PBE predicts that ordered Mg0.8Zn0.2Se [No. 12] has an avg. NN distance at the Se site (6 neighbors) of 2.741 Å.

r2SCAN predicts that Pb3Sn2Se5 [No. 12] has an avg. NN distance at the Se site (6 neighbors) of 3.060 Å.